First-principles data

hydroxylated monoclinic HfO2(-111), with 2.3 terminal OH and 2.3 bridging OH per nm², Cl atom (bonded to Hf of the surface) of intact adsorbed SiMe2Cl2, coverage 0.76 per nm² by r²SCAN+rVV10 (remark: partly dissociated, with a bond stretched by over 18%; at best metastable, as a reacted form is lower) -> Cl–Hf bond length to the surface 2.61 angstrom, height h above the top non-H atom of the adsorbate-free slab 0.8 angstrom
hydroxylated hexagonal La2O3(0001), with 10.0 OH per nm², Cl atom (bonded to Hf) of intact adsorbed HfCl4, coverage 0.83 per nm² by r²SCAN+rVV10 (remark: one of several forms of this termination; the surface is metastable, as it has a lower form; a bond of the surface opens) -> bond length d(Cl-Hf) 2.45 angstrom, height h above the top non-H atom of the adsorbate-free slab 3.0 angstrom